Calculated properties

amorphous InGaZnO4 quenched at 3 K/ps, In atom (bonded to 7 O at 2.14 to 2.46 Å), undefected host, quenched structure no. 7 | LAK on r2SCAN geometries (remark: such values missed their lab check, which had only other elements; a learned potential made the glass) | ¹¹⁵In nuclear quadrupole coupling constant (C_Q): -127 MHz